r²SCAN+rVV10 gives SrCp2 adsorbed on α-cristobalite SiO2(101) with 4.9 single silanols per nm² (molecularly adsorbed at 0.61 per nm²) an E_def,surf of 0.43 eV, a distortion energy of the adsorbate, E_dist,ads of 0.29 eV, an interaction energy of the deformed adsorbate and surface of -2.43 eV and an E_c^nl contribution to E_ads of -0.48 eV.
RPBE//rev-vdW-DF2 gives the bond-breaking step that turns adsorbed CCNH2 into adsorbed CCNH plus hydrogen adatom on Ni/Si-terminated NiSi(111) (remark: not checked against measurements) a reaction energy relative to isolated adsorbed species, without coadsorbate interactions of -0.24 eV.
RPBE on r²SCAN+rVV10 geometries gives a shorted capacitor of polar (Pca21) HfO2 (001) between Ti-ended TiN(111) electrodes (8 cation planes thick, rock-salt TiN strained to fit the film, abrupt single-domain model, polarization counted from cubic fluorite) (remark: not checked against measurements) an out-of-plane electric field E_z inside the film (negative if antiparallel to P) of 0.0 MV/cm.
PBEsol on r²SCAN geometries gives interstitial Sn in amorphous Ta4N5 (geometry-optimized from the largest cavities, site average) (remark: the same calculation in r2SCAN missed its lab check; a learned potential made the glass; other atoms move most in some hops; the glass settled further at some sites; single hops understate the barrier to diffusion) an E_m of the easiest single hop of 1.91 eV and a solution energy at the easiest hop's saddle against bulk Sn of 3.41 eV.
transition-state theory on ωB97M-V//PBE0-D3(BJ) gives the gas-phase reaction SiH3(nBu) → SiH2 + butane (remark: not checked against measurements) a log10 of the high-pressure-limit unimolecular rate constant k∞ in s⁻¹ at 200 °C of -18.9, a log10 of the high-pressure-limit unimolecular rate constant k∞ in s⁻¹ at 300 °C of -13.2 and a log10 of the high-pressure-limit unimolecular rate constant k∞ in s⁻¹ at 400 °C of -9.2.
r2SCAN meta-GGA gives substitutional N on the O site in amorphous In-Ga-O (In:Ga = 2:1) (on the site of a host O formerly bound to In (2.14 Å), In (2.16 Å), In (2.20 Å) and In (2.38 Å)) (remark: a learned potential made the glass; not checked against measurements, and a related check on crystals missed; one site in one model) a ΔE_rxn of O vacancy filling (½N2 reference, charge 0 → -1, E_F = E_C, negative when favored) of 0.57 eV and a ΔE_rxn of O vacancy filling (½N2 reference, charge +2 → -1, E_F = E_C, negative when favored) of 0.68 eV.
scalar-relativistic r²SCAN predicts that a free pair of neutral lithium and calcium atoms (lowest-energy state found, μ > 0 for Ca(δ+) polarity) has a dipole moment at R = 0.07 Å of 1.58 D, a dipole moment at R = 0.1 Å of 1.79 D, a dipole moment at R = 0.125 Å of 1.38 D, a dipole moment at R = 0.15 Å of 1.25 D, a dipole moment at R = 0.2 Å of 1.04 D and a dipole moment at R = 0.25 Å of 0.88 D.
ωB97M-V without VV10//ωB97X-D3(BJ) predicts that gaseous Te(SiH3)Cl (name: chloro(silyl)tellurium) has a dipole moment μ of 2.05 D.
PBE0-D3(BJ)/SMD//B3LYP-D4 with no outer waters predicts that the aqueous equilibrium [Al(H2O)6]³⁺ + H3SiO4⁻ ⇌ [Al(H3SiO4)(H2O)5]²⁺ + H2O (ligand, in any protonation state: silicate) (remark: the same calculation in ωB97M-V/SMD missed its lab check; the method's mean absolute error on like measurements is 8.8 log units) has a binding constant expressed as log10 K at 25 °C of 20.4.
r²SCAN-D4//ωB97X-D3(BJ) predicts that the reaction TiFCl3(g) + e⁻ → TiCl3(g) + F⁻(g) (remark: not checked against measurements) has a thermodynamic energy threshold E_thr at 0 K of 2.48 eV.
r2SCAN meta-GGA predicts that Ge replacing In in bixbyite diindium trioxide (charge +1, on the In site with 6 O at 2.18 Å, atom: In with 6 O at 2.11 to 2.29 Å, 3.3 Å from the defect) has a QTAIM atomic charge of In in the ground state of 1.93 e and a Δq_Bader(In) relative to the pristine bulk of -0.01 e.
r2SCAN meta-GGA predicts that an O atom (bonded to 4 Zn; 3.13 Å from the defect) at an O vacancy (charge +2; the missing O was bonded to 1 In, 1 Ga and 2 Zn; nearest metals Ga at 2.0 Å, Zn at 2.1 Å, Zn at 2.6 Å, In at 2.7 Å and Zn at 3.2 Å) in amorphous 1:1:4 indium-gallium-zinc oxide (remark: not checked against measurements; a learned potential made the glass; includes a lasting rearrangement of the glass; without the cell's charged background, about 0.2 eV higher per unit of positive charge; with the core hole its sign may differ) has an O 1s BE shift (initial state only) vs. mean O BE of the defect-free film of 0.15 eV and an O 1s binding energy shift in the initial-state approximation, relative to the same atom without the defect of 0.39 eV.